DFT results

The (101) face of Nb2TaB4 (#71) (outermost layer B, subsurface Nb) was studied in DFT-r2SCAN, where its direction-averaged surface stress (tensile positive) equals 3.3 N/m. The (001) surface of Ruddlesden–Popper Sr3Ti2O7 (I4/mmm) (ending in O over Sr) was studied in DFT-r2SCAN, where its direction-averaged surface stress (tensile positive) equals 1.2 N/m. The (010) face of CaBaSiS4 (#11) (outermost layer a half-occupied layer of S, subsurface BaCaSiS2) was studied in r²SCAN+rVV10, where its direction-averaged surface stress (tensile positive) equals 0.1 N/m. Within DFT-r2SCAN, the (11-1) surface of Cr5Se8 (C2/m) (ending in Se over Se, Cr, Cr and 2 Se) is found to have a direction-averaged surface stress (tensile positive) of 0.7 N/m.